evGW0@r²SCAN run on Al1 Bi1 Cd2 O6 (space group R3) finished: computed energy separation between the highest filled and lowest empty states = 1.933 eV
PET-OMAD-S (machine-learned potential) run on Cd1 S2 Se10 Zn11 (space group P1), intermediate defect pair (remark: doubtful: the cell, or its vacuum, may be too small for this result) finished: binding energy Eb of the defect pair (negative for attraction) = -0.091 eV
LDA run on Ag1 Ga1 Mg2 S2 Se2 (space group Fmm2) finished: strong-absorption onset (α = 10 μm⁻¹) = 2.709 eV, 589 nm reflectivity = 23.59 %, refractive index at a wavelength of 589 nm = 2.877, imaginary part of the refractive index at 589 nm = 0.175, refractive index at a wavelength of 193 nm = 2.371, imaginary part of the refractive index at 193 nm = 1.929
LDA run on Al2 Ir1 La1 (space group R3m), (11-20) facet, d_slab = 4.4 Å finished: work function φ = 3.12 eV
MACE-MPA-0 (machine-learned potential) run on GeCr2VSeS5 (space group P1) finished: bulk elastic modulus = 67 GPa
HSE12s run on Ag1 Cl6 Rb2 Rh1 (space group Fm-3m), (110) facet, d_slab = 10.5 Å finished: computed Eg (direct) = 2.184 eV
PBEsol+DMFT run on CaIrO3-type MgGeO3, titanium-on-germanium substitution, 1-in-6 replacement finished: max. long-lived d moment (PM state) = 0.000 μ_B, instantaneous d-shell moment (maximum over sites) = 1.158 μ_B
HSE06 run on Mg4IrPtSi2 (space group P-6m2), neutral Si vacancy (next to 3 Pt), 32-atom cell, from the pure elements (remark: doubtful: it includes the strain energy of another functional's geometry) finished: E_f = 1.89 eV